First-principles data

Within r2SCAN, a Feᵢ center in Si (+1 charge state with 3 unpaired e⁻) (remark: rough, as its electronic state depends on the k-points) is found to have a nearest-neighbor Fe–Si distance (3 Si atoms) of 2.41 Å, a radial force constant k_r between Fe and each of its 3 nearest Si neighbours of 3.6 eV/Å², an interatomic distance r(Fe–Si) to the 4th closest Si atom of 2.43 Å, a Fe–Si stretching force constant for the 4th nearest Si atom of 4.0 eV/Å², a distance from Fe to each of its 5th through 7th closest Si neighbors of 2.69 Å and a Fe–Si stretching force constant for the 5th to 7th nearest Si atoms of 0.9 eV/Å².
Within r2SCAN, a Feᵢ center in 4H-SiC in No. 186 (polytype 4H, charge state 0, 2 unpaired e⁻) is found to have a distance from Fe to each of its 5th through 6th closest Si neighbors of 2.29 Å.